* strontium indium silicide (Sr2InSi) [#38]: DFT-PBEsol (remark: doubtful) room-temperature resistivity 64 uOhm cm
* sodium lithium bismuth iodide (NaLi2BiI6) [#146], (0001) in-plane biaxial strain of +3%: AM05 ΔE vs. the undeformed cell 4.744 meV/atom, average in-plane normal stress (+ tensile, − compressive) 0.700 GPa
* intermetallic W3Co [#223]: DFT-HSE06 density of states within about 0.2 eV of the Fermi energy 0.368 states/eV per atom, spin polarisation in the vicinity of the Fermi level -23.95 %, maximum atom-resolved spin moment 2.168 μB
* nickel zinc selenide (Ni5ZnSe) [#123]: DFT-r2SCAN (remark: doubtful: the average over energy may be far from the value at the Fermi level itself, and can even change the other way) density of states within about 0.2 eV of the Fermi energy 0.455 states/eV per atom
* barium tungsten oxide (Ba3WO6) [#12]: r2SCAN+D3(BJ)-ATM direction-averaged optical dielectric constant 4.196, n_avg (long-wavelength limit, mean over directions) 2.049
* intermetallic Rh5Ni [#123], [001] axis strained uniaxially by -2%: DFT-PBEsol atomic volume 13 A^3/atom
* Sc2GeSe4 [Fd-3m]: DFT-r2SCAN reciprocal of the direction-averaged inverse hole effective mass 0.392 mₑ
* Cd6 Se5 Te1 [#157]: B1WC calculated band gap 1.4 eV